First-principles data

| Crystal | Symmetry | Case | Functional | Calculated lowest direct band-gap energy E_dir [eV] |
|---|---|---|---|---|
| BeCdSeTe | No. 25 | +1.5% uniaxial strain parallel to [001] | HSE06 | 1.779 |
| Na₂AsPS₄ | No. 1 | -1% uniaxial strain parallel to [001] | r2SCAN | 1.786 |
| Mg₂CuInSe₄ | No. 121 | with the lattice vectors of Mg₂CuGaSe₄ | r2SCAN | 1.313 |
| Sn2O3 | R-3 | +1.2% biaxial strain in the (0001) plane | HSE06 | 3.447 |
| Sc₂H₂ClBr₃ | No. 156 | - | HISS | 4.306 |
| Ba₂LaSbO₆ | No. 12 | - | HSE06 | 5.827 |
| InGa3P2As2 | P3m1 | at 2 GPa | r2SCAN+D4 | 1.112 |
| B2 KH | - | biaxially strained by +2.4% in the (001) plane, cell otherwise fixed | LDA | 3.158 |